Zr-Pt-Al compound ZrPtAl [P6$_{3}$/mmc, No. 194] / SevenNet-0 (machine-learned potential) (remark: without LO-TO splitting) / top optical phonon: 314 cm-1
cobalt ruthenium silicide (Co$_{2}$RuSi$_{2}$) [I4/mmm, No. 139], under biaxial strain of -1% in the (001) plane / LDA / density of states within about 0.2 eV of the Fermi level: 1.217 states/eV per atom
Ta-Pd compound TaPd [P4/nmm, No. 129], under biaxial strain of -3% in the (001) plane / HSE06 / calculated band gap: 0.00 eV
Y$_{6}$C$_{3}$Se$_{2}$S [C2/m, No. 12], at 1.5 gigapascals / LDA / density of states within about 0.4 eV of the Fermi level: 0.152 states/eV per atom
indium oxide (InO) [I4/mmm, No. 139], at 2 gigapascals / HSE06 / calculated band gap: 1.79 eV
Ta-W-Nb compound TaW$_{4}$Nb [P$\bar{3}$m1, No. 164] / HSE06 / density of states within about 0.2 eV of the Fermi level: 0.391 states/eV per atom
lanthanum copper phosphide (LaCuP$_{2}$) [I$\bar{4}$m2, No. 119] / PBEsol / density: 5.886 g/cm³ / mean distance to the nearest neighbour: 2.457 Å / lattice constant a: 4.045 Å / lattice constant c: 9.116 Å / mean distance from the La site to its 12 nearest neighbours: 3.062 Å
ZrRuCoAl [F-43m] / PET-OMat-S (machine-learned potential) / shear modulus (Hill average): 87.13 GPa / Young's modulus (Hill average): 224.7 GPa / elastic constant C11: 301.3 GPa / elastic constant C12: 116.2 GPa / elastic constant C44: 83.70 GPa / Poisson's ratio (Hill average): 0.289
barium calcium selenide (Ba$_{4}$CaSe$_{5}$) [R$\bar{3}$m, No. 166] / HSE06 / calculated smallest direct gap: 3.133 eV
zirconium vanadium carbide (ZrV$_{2}$C$_{2}$) [R$\bar{3}$m, No. 166] / r2SCAN+SOC / density of states within about 0.2 eV of the Fermi level: 0.386 states/eV per atom
yttrium nickel nitride (Y$_{2}$NiN$_{2}$) [I4/mmm, No. 139] / r2SCAN / calculated band gap: 0.00 eV
InGa$_{3}$As$_{2}$Sb$_{2}$ [Amm2, No. 38], at 8 gigapascals / PBEsol / calculated band gap: 0.00 eV
monoclinic SrMgAsO4F [C2/c, No. 15] / SevenNet-l3i5 (machine-learned potential) / lowest optical phonon at the zone centre (negative if imaginary): 51.36 cm⁻¹
silver zinc indium sulfide (AgZnInS$_{3}$) [Cm, No. 8] / PET-OMAD-S (machine-learned potential) / volume: 22.2 Å³/atom
strontium rhodium silicide (SrRhSi) [P4/nmm, No. 129], in the SrCoSi lattice / PBEsol / lowest optical phonon at the zone centre (negative if imaginary): 98.84 cm⁻¹
Pd-Sn compound PdSn$_{2}$ [Fm$\bar{3}$m, No. 225], uniaxially strained by -3% along [001] / HSE06 (remark: without LO-TO splitting) / top optical phonon: 145 cm-1
CuIn$_{2}$AsSe$_{2}$ [I$\bar{4}$m2, No. 119], under biaxial strain of +1.5% in the (001) plane / MACE-MPA-0 (machine-learned potential) / volume: 27.1 Å³/atom
lithium thorium tin selenide (Li$_{2}$ThSnSe$_{4}$) [P2/m, No. 10] / PET-MAD-S 1.6 (machine-learned potential) / energy of formation: -1.40 eV/atom
strontium lead sulfide (SrPb$_{2}$S$_{3}$) [P$\bar{3}$m1, No. 164], in the SrPb$_{2}$Se$_{3}$ lattice / PBE0-1/3 / calculated smallest direct gap: 2.873 eV
2H-AgAlO$_{2}$, uniaxially strained by +2.25% along [1$\bar{1}$00] / PBEsol / lowest optical phonon at the zone centre (negative if imaginary): 50.84 cm⁻¹ / mean lattice thermal conductivity at 300 K: 36.03 W/(m K) / lattice thermal conductivity across the c axis at 300 K: 37.96 W/(m K) / lattice thermal conductivity along the c axis at 300 K: 32.19 W/(m K) / mean lattice thermal conductivity at 300 K with a single isotope of each element: 36.48 W/(m K)
calcium aluminum gallium arsenide (Ca$_{6}$AlGa$_{3}$As$_{8}$) [P1, No. 1] / PBEsol / bulk modulus: 52 GPa
Au-Ag compound AuAg [Fd$\bar{3}$m, No. 227] / PBEsol (remark: doubtful) / density of states within about 0.2 eV of the Fermi level: 0.306 states/eV per atom
calcium magnesium germanide (CaMgGe) [F$\bar{4}$3m, No. 216] / PET-OMAD-S (machine-learned potential) / volume: 25.3 Å³/atom
Lu$_{2}$O$_{2}$HF [R3m, No. 160] / SevenNet-l3i5 (machine-learned potential) / volume: 12.2 Å³/atom
magnesium indium gallium oxide (Mg$_{2}$In$_{3}$GaO$_{8}$) [R$\bar{3}$m, No. 166] / r2SCAN+D4 / calculated smallest direct gap: 2.728 eV
Ta-V-Cu-Zn compound TaVCu$_{6}$Zn$_{4}$ [I4/mmm, No. 139], +3.6% shear, axes [110] and [001] / LDA / density of states within about 0.4 eV of the Fermi level: 0.499 states/eV per atom
rhodium germanide (RhGe$_{2}$) [I4/mcm, No. 140] / optB88-vdW / calculated band gap: 0.00 eV
Y3InCu4O8 [R-3m] / PBEsol / static permittivity: 10.8
Nb3IrNi2 [P4/mmm] / r2SCAN / lattice constant a: 2.789 Å / lattice constant c: 11.36 Å / density: 11.05 g/cm³ / mean distance to the nearest neighbour: 2.720 Å / mean distance from Nb to its 12 nearest neighbours: 2.753 Å
hafnium zirconium oxide (HfZrO$_{4}$) [I$\bar{4}$m2, No. 119], at 7.5 gigapascals / HSE06+BSE / binding energy of the lowest direct exciton: 0.574 eV / energy of the lowest bright exciton: 5.195 eV / refractive index at 589 nm with excitons: 2.140
ZnSiN$_{2}$ [R3m, No. 160], -1.5% biaxial strain in (10$\bar{1}$0), no Poisson relaxation / HSE06+D3(BJ) / calculated band gap: 2.12 eV
rhombohedral Rb2InBiI6 [R-3], on the lattice of Cs2InBiI6 / revM06 / calculated smallest direct gap: 2.979 eV